Simulation summary

Task: estimate the hybrid DFT (HSE06) result for NaGaH4 [P21/c].
Answer: calculated band gap 2.83 eV

Task: estimate the diffusion Monte Carlo on cohesion (with LDA's fixed nodes, against r2SCAN) result for orthorhombic LiB2C5N [Imm2].
Answer: DMC correction to the cohesive energy -0.02 eV per atom